{"formula": "Ni2Pd5Pt2", "sg": "C2/m", "xc": "r2SCAN + spin-orbit coupling", "orbital moments (spins along [1 0 0.45], Ni) [μB]": 0.070, "orbital moments (spins along [1 0 0.45], Pt) [μB]": 0.131, "orbital moments (spins along b, Ni) [μB]": 0.054}
{"formula": "Al3IrCa2", "sg": "R-3m", "case": "193Ir Mössbauer spectrum", "xc": "r²SCAN", "quadrupole splitting (Ir) [mm/s]": -0.14, "field gradient Vzz (Ir) [×10²¹ V/m²]": -0.92, "field gradient's asymmetry (Ir)": 0.00}
{"formula": "Ba3P4O13", "sg": "P-1", "case": "300 K", "xc": "r²SCAN", "lattice thermal conductivity within one 100 nm grain (a) [W/(m K)]": 0.69, "lattice thermal conductivity within one 100 nm grain (c) [W/(m K)]": 0.77}
{"formula": "Y2MnPt3Al4", "sg": "P-4m2", "xc": "r²SCAN", "field gradient's asymmetry (Mn)": 0.77}
{"formula": "ScAgP2O7", "sg": "P2_1/c", "case": "300 K", "xc": "r²SCAN", "frequency below which heat is carried in 100 nm grains (90%) [cm-1]": 479}
{"formula": "MgRuPtGa", "sg": "Pmmm", "xc": "r²SCAN", "field gradient's asymmetry (Ru)": 0.51}
{"formula": "SnCo6Y12", "sg": "Im-3", "xc": "r²SCAN", "magnon bandwidth [meV]": 341}
{"formula": "AuCu2Pt", "sg": "Cmmm", "case": "197Au Mössbauer spectrum", "xc": "r²SCAN", "quadrupole splitting (Au) [mm/s]": 1.35, "field gradient Vzz (Au) [×10²¹ V/m²]": 11.0, "field gradient's asymmetry (Au)": 0.98}
{"formula": "IrRh5Ta4", "sg": "P-1", "case": "193Ir Mössbauer spectrum", "xc": "r²SCAN", "quadrupole splitting (Ir) [mm/s]": 0.65, "field gradient Vzz (Ir) [×10²¹ V/m²]": 3.83, "field gradient's asymmetry (Ir)": 0.80}
{"formula": "GaV2Te4", "sg": "C2/m", "xc": "r²SCAN", "slowest magnon speed [km/s]": 5.4}
{"formula": "ZnCu2GeSe2S2", "sg": "Fmm2", "xc": "HSE06 + spin-orbit coupling", "undoped Seebeck coefficient with scattering by density of states (600 K) [μV/K]": -912, "undoped Seebeck coefficient with scattering by density of states (900 K) [μV/K]": -604}
{"formula": "PtPd4Fe3", "sg": "Pmma", "xc": "r2SCAN + spin-orbit coupling", "orbital moments (spins along b, Pt) [μB]": 0.104, "orbital moments (spins along a, Pt) [μB]": 0.078}